formula; symmetry; method; DOS near E_F (about ±0.4 eV) [states/eV per atom]
Ca2Ge4AsP3; Pm, no. 6; HSE06; 0.061
Cr2V3; Fmmm, no. 69; MS2; 1.208